| crystal | symmetry | case | theory | remark | ΔE$_{B}$(As 3d) relative to the perfect crystal [eV] | As 3d BE shift due to initial-state effects, relative to the perfect lattice [eV] | screening contribution to the As 3d binding-energy shift with respect to the pristine crystal [eV] |
|---|---|---|---|---|---|---|---|
| zinc-blende GaAs | F-43m | O on As's site next to O on As's site, charge +2, atom: As with 4 Ga at 2.44 to 2.56 Å, 3.8 Å from the defect | r2SCAN ΔSCF | such values missed their lab check; one k-point can split like atoms by about 0.3 eV | 0.46 | 0.51 | -0.05 |